Computed values

compound; space group; functional; result
orthorhombic RbLiZrS3; Cmcm; DFT-r2SCAN; "electron mass (along c) 0.33 m_e; electron mass (along a) 0.52 m_e"
orthorhombic NaCuSe2; Pnnm; DFT-r2SCAN; "electron mass (along c) 0.29 m_e; electron mass (along a) 1.6 m_e; electron mass (along b) 2.1 m_e"
trigonal AsI3; P-31m; r2SCAN+rVV10; "electron mass (in the ab plane) 0.69 m_e; electron mass (along c) 0.99 m_e"
rhombohedral Ca2CeWO6; R-3; r2SCAN+U; "electron mass (in the ab plane) 2.7 m_e; electron mass (along c) 1.6 m_e"
CaTc2O8; P-3m1; r2SCAN+rVV10; "electron mass (in the ab plane) 2.0 m_e; electron mass (along c) 2.2 m_e"
BaNd2NiO5; Immm; r2SCAN+U; "electron mass (along c) 0.58 m_e; electron mass (along b) 0.89 m_e; electron mass (along a) 2.2 m_e"
LiPbPuBr6; P-31c; r2SCAN+rVV10; "electron mass (in the ab plane) 24 m_e; electron mass (along c) 34 m_e"
rhombohedral Na4BiIn3S8; R-3m; DFT-r2SCAN; "electron mass (in the ab plane) 0.41 m_e; electron mass (along c) 0.58 m_e"
triclinic C12H16N2O12; P-1; r2SCAN+rVV10; "electron mass (along a) 2.1 m_e; electron mass (at 2° from b) 29 m_e"
rhombohedral Ra2CuO2Br; R-3m; r2SCAN+rVV10; "electron mass (in the ab plane) 0.55 m_e; electron mass (along c) 0.48 m_e"
triclinic C14H12N6S2; P-1; r2SCAN+rVV10; "electron mass (at 16° from the normal to the ac plane) 13 m_e; electron mass (at 30° from the normal to the bc plane) 15 m_e"
PmTb3S6; P21/m; DFT-r2SCAN; "electron mass (along b) 0.43 m_e; electron mass (at 2° from the normal to the ab plane) 0.93 m_e; electron mass (at 2° from a) 1.8 m_e"